Computed values

crystal; symmetry; system; experiment; theory; remark; result
Sn2PbSi; P3m1; -; -; HSE03; -; volume 32.5 Å³ per atom
Hg4Zn3Se2Te5; R3m; +1.6% biaxial strain in the (11-20) plane; -; HSE06; -; volume 31.5 Å³ per atom
Cd2SnPbPBi3; P1; on the lattice of Cd2SnPbPSb3; -; PET-OMAD-S (machine-learned potential); "doubtful: the cells may differ in a second way, such as a distortion that only some of them made, so their differences needn't come from the stated change; without LO-TO splitting"; highest zone-center phonon frequency 325 cm⁻¹
YCoGa2; Cmcm; -; -; PBEsol; -; volume 16.7 Å³ per atom
YAlP2; P3m1; -; -; PBEsol; without LO-TO splitting; highest zone-center phonon frequency 401 cm⁻¹
Pb3SeTe2; Immm; -; -; LC-ωPBE; -; computed smallest direct gap 4.284 eV
Ti6PdAu; Pm-3; -; -; PET-OMAD-S (machine-learned potential); -; bulk modulus 134 GPa
InAl5N6; P31m; -; -; HSE06; -; computed band gap 4.39 eV
TiTaN2; P-3m1; -; -; optB88-vdW; -; "density of states within about 0.2 eV of the Fermi level 0.569 states/eV per atom; mean Fermi velocity 3.386 10⁵ m/s"
Mg3Zn3S5Se; P3m1; -; -; PBEsol; -; "hole mass (harmonic mean over directions) 0.421 m_e; shear modulus (Hill average) 22.74 GPa; Young's modulus (Hill average) 61.03 GPa; elastic constant C11 98.28 GPa; elastic constant C12 51.52 GPa"
strontium metavanadate; C2/m; +2.4% biaxial strain in the (010) plane; -; PBEsol; -; computed band gap 2.61 eV
Ag5Sn; R32; +3.6% biaxial strain in the (10-10) plane; -; HSE06; doubtful: the k-mesh, or the interpolation on it, may be too coarse; density of states within about 0.2 eV of the Fermi level 0.204 states/eV per atom
PbSn4S5; C2/m; on the lattice of PbSn4Se5; -; optB86b-vdW; doubtful: the gap is so narrow that the bands may be crossed or inverted; computed smallest direct gap 0.026 eV
titania(B); C2/m; +1.5% uniaxial strain along [001]; TiO2 (TiO2 (B), C2/m): band gap = 3.0 eV (n-type); GFN1-xTB (tight binding); -; computed band gap 2.09 eV
rock-salt NbC; Fm-3m; +3.6% shear strain between [110] and [001]; unstrained NbC (NaCl type, Fm-3m): band gap = 0 eV (a metal, no gap); rev-vdW-DF2; -; computed band gap 0.00 eV
Ba2MoO4; I4/mmm; -; -; PBEsol+DMFT; -; computed band gap 0.00 eV